Crystal, Symmetry, System, Theory, Remark, Result
gas-phase elimination of atomic fluorine from CHFCl⁺ yielding CHCl⁺, -, -, ωB97M-V//ωB97X-D3(BJ), not checked against measurements, energy of dissociation at 0 K 5.62 eV
gas-phase ligand exchange between ZrCl4 and SiH(CH3)3 to form ZrHCl3 and SiCl(CH3)3, -, -, ωB97X-D3(BJ), -, d(Zr–H) of the new bond in the first product 1.82 Å; first-product Mayer bond order for the newly created Zr–H bond 0.98; Hirshfeld charge of Zr in the first product 0.64 e; length of the new silicon–chlorine bond in the second reaction product 2.08 Å; Mayer bond order (MBO) of the newly formed Si–Cl bond in the second product 1.09; Hirshfeld atomic charge of Si in the second reaction product 0.39 e
amorphous In-Ga-Zn-O (In:Ga:Zn = 4:1:1), -, "In atom (neighbours O at 2.13, 2.17, 2.17, 2.22, 2.24 and 2.38 Å; nearest metal Zn at 2.80 Å; 3.72 Å from the defect) at an O vacancy holding one H (charge 0; as H on metal; the missing O was bonded to 3 In and 1 Zn; nearest metals Zn at 1.6 Å, In at 2.1 Å, In at 2.2 Å, In at 3.6 Å and In at 3.6 Å)", r2SCAN, not checked against measurements; a learned potential made the glass; this method's Ga and In couplings were 30 to 70% too small in two measured radicals; the isotropic part lacks core polarization; this form is never the stable one in HSE06, isotropic hyperfine parameter a for In-115 66.8 MHz; principal ¹¹⁵In hyperfine coupling constant of least magnitude 64.3 MHz; intermediate-magnitude principal value of the ¹¹⁵In hyperfine tensor 64.6 MHz; ¹¹⁵In hyperfine coupling tensor principal component (largest in magnitude) 71.5 MHz
interstitial H near the interface of amorphous Al2O3 on amorphous InGaZn4O7, -, "1.5 Å into the amorphous Al2O3 from interface 2, bonded to 1 O at charge +1, bonded to 2 In at charge -1, Fermi level at the VBM of amorphous InGaZn4O7, against H2 molecules", HSE06, one site in one model; not checked against measurements, E^f (q = +1) -2.71 eV
α-cristobalite SiO2(101) with 4.9 single silanols per nm², -, "Si atom (bonded to 2 F, and to O of the surface) of intact adsorbed SiF2, coverage 0.61 per nm²", PBEsol ΔSCF on r²SCAN+rVV10 geometries, "not checked against measurements; at best metastable, as a reacted form is lower", ΔBE(Si 2p3/2) vs. gas-phase SiF2 (reference Si bonded to 2 F) -1.80 eV
otherwise hydrogen-terminated Si(110) surface, -, "reaction H2S(g) → SH* + H* (dissociative adsorption) at two bonded surface atoms (bare Si and bare Si), slab model with a 1.25 nm² lateral cell", rev-vdW-DF2//r²SCAN+rVV10, not checked against measurements, "pre-reaction adsorption energy, negative when bound -0.80 eV; reaction energy relative to the separated reactants -2.54 eV"
H interstitial in 4:2:3 (In:Ga:Zn) amorphous In-Ga-Zn oxide, -, -, HSE06 + transition-state theory with r²SCAN prefactors, "a learned potential made the glass; the activation energy is too high, to judge by measurements", "SD over samples of the activation energy for defect diffusion (charge +1, 100–400 °C) 0.17 eV"
cluster of 3 Ti atoms on Ru(0001), -, "most stable configuration found, no reaction with the surface", r²SCAN+rVV10, this method missed its lab check, "energy per atom to break the cluster up completely into isolated adatoms on the surface -0.05 eV; reaction energy for cluster(N) → cluster(N−1) + isolated adatom, all adsorbed -0.02 eV; formation energy per metal atom (reference: bulk metal) -0.95 eV; mean adsorption energy per atom relative to free atoms (positive = exothermic) 5.83 eV"
rock salt ScAs, -, -, RPBE + Boltzmann transport with electron-phonon scattering, the same calculation in r2SCAN missed its lab check, phonon-limited electrical resistivity at 295 K 18.6 μΩ-cm; EMFP at 295 K (ρλ product / phonon-limited resistivity) 24.7 nm
gaseous [CuBr]2, -, name: copper monobromide dimer, binary-encounter-Bethe (BEB) theory on Hartree-Fock orbitals with an ωB97M-V threshold, not checked against measurements; Hartree-Fock's electronic state may differ from DFT's, 70 eV total electron ionisation (EI) cross-section 12.7 Å²; 100 eV total electron ionisation (EI) cross-section 12.8 Å²; 200 eV total electron ionisation (EI) cross-section 11.1 Å²; 500 eV total electron ionisation (EI) cross-section 7.39 Å²; 1000 eV total electron ionisation (EI) cross-section 4.78 Å²
am-InGaZnO4, -, "O atom (neighbours Ga at 1.84 Å (which has 4 O), Ga at 1.85 Å (3 O), Zn at 1.93 Å (4 O); 3.35 Å from the defect) at an O vacancy holding one H (charge 0; as H on metal; the missing O was bonded to 2 Ga and 1 Zn; nearest metals Zn at 1.8 Å, Ga at 1.9 Å, Ga at 1.9 Å, Zn at 3.2 Å and In at 3.3 Å)", r2SCAN, a learned potential made the glass; it may ionize in a larger cell; this form is never the stable one in HSE06, spin-up minus spin-down s-electron count in the atomic PAW sphere 0.007 electrons; on-site p spin magnetisation within the PAW radius 0.065 electrons
wurtzite AlN, P63mc, "Co on Al's site, neutral, 4 unpaired electrons", r2SCAN, -, Co off-site displacement Δr 0.02 Å
bare copper(111), -, "bis(cyclopentadienyl)ruthenium adsorbed on a full inhibitor layer of 3-hexyne (bound by hexyne → C6H9* + ½ H2; 2.7 per nm²), less one molecule per cell,, 1.48 nm² of surface per supercell", rev-vdW-DF2//r²SCAN+rVV10, not checked against measurements, "adsorption energy of the intact molecule, negative when bound -0.74 eV"
Be-doped wurtzite Zn0.67Mg0.33O with Be on 8.33% of cation sites, -, "fully relaxed, single Zn28Mg16Be4O48 SQS, single domain", PBEsol, not checked against measurements, second-order elastic constant C11 204 GPa; second-order elastic constant C12 115 GPa; second-order elastic constant C13 103 GPa; second-order elastic constant C33 195 GPa; second-order elastic constant C44 44 GPa
dissociative electron capture by gaseous VCl2 to give VCl + Cl⁻, -, -, r²SCAN-D4//ωB97X-D3(BJ), not checked against measurements, reaction threshold energy from thermochemistry at 0 K 1.18 eV
the aqueous cleavage of the Ge-S bond of Ge(OH)3-SGeH3 (a cluster model of sulfur-passivated germanium) by H2O2 (keeping its O-O bond), -, "3 further explicit waters, etchant at 1 mol/L, an alternative to the lowest path found, associative path", ωB97M-V/C-PCM//B3LYP-D4, this method missed its lab check, Δ‡G at 25 °C (greatest increase from the reactants or any preceding local minimum) 110.0 kJ/mol